WC gives the (110) surface of NbW2Mo (F-43m) (4.5 Å film) (remark: doubtful) a DOS within ~0.2 eV of E_F of 0.890 states/eV per atom.